According to transition-state theory on optB88-vdW//r2SCAN+rVV10 (no better than guessing on published processes), the initial uptake of MoCl5 after the inhibitor butyl(dimethylamino)dimethylsilane (100 Pa; a layer with a one-molecule gap in each cell wherever it stays) on bare TiN(100) versus amorphous SiO$_{2}$ with 4.1 OH per nm² (precursor partial pressure 10 Pa) (remark: r2SCAN+rVV10 missed its lab check on sticking probabilities; first steps on ideal surfaces, not a film's selectivity; one patch of a glass that a learned potential made; the slab has a lower form; this approach missed its lab check on selectivity; uptake on SiO2 is rough; uptake on TiN(100) may be too high) has a log10(rate on TiN(100) / rate on SiO$_{2}$) at 250 °C of 3.4 and a log10(rate on TiN(100) / rate on SiO$_{2}$) at 400 °C of 3.8.